Calculated properties

barium sulfide (11-20) (P6_3/mmc, No. 194), 6.6 Å thick layer by DFT-PBE (remark: doubtful: it includes the strain energy of another functional's geometry) => surface formation energy 0.6 J m⁻²
YPtBi (F-43m), (110) surface, 11.9 Å film by DFT-PBE => surface formation energy 1.0 J m⁻²
Sc2Al (11-20) (P6_3/mmc, No. 194), 7.3 Å thick layer by DFT (LDA) (remark: doubtful: it includes the strain energy of another functional's geometry) => surface formation energy 1.5 J m⁻²
C40 VSi2 (P6422), (0001) surface, 4.2 Å film by DFT (r2SCAN) (remark: doubtful: it includes the strain energy of another functional's geometry) => surface formation energy 2.2 J m⁻²
Nb2VSn (010) (Ama2, No. 40), 3.7 Å thick layer by DFT (LDA) (remark: doubtful: it includes the strain energy of another functional's geometry) => surface formation energy 2.4 J m⁻²
SnS2 (I-42d), (110) surface, 13.6 Å film by WC => surface formation energy 0.6 J m⁻²
AuPt (P4/mmm), (110) surface, 11.9 Å film by DFT-PBE (remark: doubtful: it includes the strain energy of another functional's geometry) => surface formation energy 1.3 J m⁻²
rhombohedral bismuth (11-20) (R-3m, No. 166), 6.9 Å thick layer by MACE-MPA-0 (machine-learned potential) => surface formation energy 0.4 J m⁻²; vs observed: Bi (phase not stated): mean surface energy 0.55 J/m² (523 K)